B2 SrCd, after r2SCAN structural relaxation
functional: PBEsol + Boltzmann transport with a constant relaxation time
remark: the same calculation in r2SCAN missed its lab check on Hall coefficients for a constant mean free path
ordinary Hall effect (OHE) coefficient at 295 K (weak field, negative for electrons): 0.875 ×10⁻¹⁰ m³/C